Calculated properties

Within HSE06+D3(BJ), a sheet of monoclinic ZrHfS2Se2 in #6 (1 layer thick) (remark: doubtful) is found to have an average electron effective mass of 0.44 mₑ. Within HSE, a Si-for-Ge substitution (9-fold site) in hexagonal Rh6LaGe4 in #187 (with 25% silicon) is found to have a D(E) averaged from about 0.4 eV below to about 0.4 eV above E_F of 0.271 states/eV per atom. A (11-20) film of YbKS2 (roughly 8 Å in thickness, outermost K sites occupied by Cs) was studied in HSEsol (remark: 4f levels left out), where its valence band maximum below the vacuum level equals 4.79 eV. Within PBEsol+U, a Cl-for-O substitution (next to 2 Hf and 1 Ti) in tetragonal hafnium titanate in #113 (site fraction 1/16) is found to have a total magnetization of the cell of 1 μB and a largest local magnetic moment (spin contribution) of 0.536 μB. Within MS0, a Mo-for-W substitution in trigonal tungsten monohydride in #164 (site fraction 1/18) (remark: doubtful: it includes the strain energy of another functional's geometry) is found to have a substitution energy of -0.36 eV. A neutral vacancy on the Al sublattice (next to 6 Al, 3 W and 3 Zr) in trigonal Al2W3Zr3C4 in #156 (pure-element reservoirs, 48-atom supercell) was studied in HSE (remark: doubtful: it includes the strain energy of another functional's geometry), where its energy of formation equals 3.55 eV. triclinic Ga3In5As4Sb4 in #1 was studied in B3LYP (remark: doubtful), where its computed largest spacing between adjacent energy levels near the Fermi level equals 0.421 eV and its computed energy gap between occupied and unoccupied states equals 0.421 eV. Within PBEsol+SOC, the (001) surface of FeAs4 in C2/m (4.6 Å film) is found to have an electron work function of 4.67 eV.